Calculated properties

We ran HSE on bismuth orthovanadate (BiVO4) (C2) and found that its computed minimum direct band gap is 4.38 eV, its computed band gap including spin-orbit coupling is 3.88 eV and its computed lowest direct energy gap with spin–orbit effects is 4.04 eV.

When intermetallic V3Rh3Ir2 (Immm) is calculated with r²SCAN, the resistivity–mean free path product along the worst axis is 17.8 ×10⁻¹⁶ Ω m² and the degree of spin polarization of the current is 3 %.

We ran r²SCAN on FeCoSi2 (iron cobalt silicide) (P21) and found that its heat of formation is -0.4 eV atom⁻¹.

When intermetallic LaPd4In6 (P-6m2) is calculated with r²SCAN, the number of electrons in occupied 5s states per In atom is 1.1, the occupied In 5s band centre relative to EF is -5.78 eV, the number of electrons in occupied 5p states per In atom is 2.0 and the occupied In 5p band centre relative to EF is -3.31 eV.

We ran r²SCAN on YScP2 (yttrium scandium phosphide) (P4/mmm) and found that its interband ε2 at 3 eV is 11 and its interband ε2 at 5 eV is 7.3.

We ran r²SCAN on intermetallic NiCu5 (C2/m) and found that its spectral width of the hyperbolic regime is 0.00 eV and its average interband contribution to Im(ε) in the 800–2500 nm range is 22.

We ran r²SCAN on BiGaHfO5 (C2/c) and found that its computed minimum direct band gap is 2.45 eV and its computed band gap including spin-orbit coupling is 2.03 eV.

We ran r2SCAN+rVV10 shifted to the HSE06 gap on C15H15N3O5Zn (P-1) and found that its direct-transition absorption onset at α = 1 × 10⁴ cm⁻¹ is 4.06 eV, its computed excess of the optical onset over the energy gap is 0.06 eV, its direct-transition absorption onset at α = 10 × 10⁴ cm⁻¹ is 4.13 eV, its optical absorption coefficient for vertical transitions at a wavelength of 589 nm is 0.00 per μm and its η_max of an ideal 0.5 μm thick solar cell (direct transitions only) is 0.0 %.